First-principles data

DFT-r2SCAN run on Ca1 Cs2 Si4 (Cmcm) finished: calculated energy band gap = 1.51 eV
DFT-r2SCAN run on Fe1 Ga1 Lu1 (Ama2) finished: calculated energy band gap = 0.00 eV
DFT-HSE06 run on Ba1 S2 Sn1 (P21/c) finished: calculated energy band gap = 2.54 eV; vs experimental value: band gap = 2.4 eV (monoclinic)
DFT-HSE06 run on TlErS2 (R-3m) (remark: 4f levels left out) finished: calculated energy band gap = 1.82 eV
r2SCAN+rVV10 run on F5 Ga1 K4 (P1) finished: calculated energy band gap = 4.26 eV
DFT-HSE06 run on As2 Ga1 K3 (Ibam) finished: calculated energy band gap = 1.26 eV
DFT-HSE06 run on Al1 In1 Te4 Zn1 (I-4) finished: calculated energy band gap = 1.76 eV
PBE0 run on beryllium sulfate (Cc) finished: calculated energy band gap = 9.62 eV